With r2SCAN-D4//ωB97X-D3(BJ), we obtain for the gas-phase dissociative ionization e⁻ + ZrCl(NMe2)2 → ZrCl(NMe2) + NMe2⁺ + 2 e⁻ (remark: not checked against measurements; a ground state's spin is unsure; the ion is taken intact, though it has a lower isomer) a reaction threshold energy from thermochemistry at 0 K of 12.43 eV. Calculations on the gas-phase dissociative electron attachment e⁻ + EtCHO → CH3CH2CO⁻ + H (parent molecule: propanal) with ωB97M-V//ωB97X-D3(BJ) (remark: not checked against measurements) yield a reaction threshold energy from thermochemistry at 0 K of 3.37 eV.